Computed values

- Ta2NbWSe6 (tantalum niobium tungsten selenide) [R3]: PBEsol theoretical band gap E_g 0.00 eV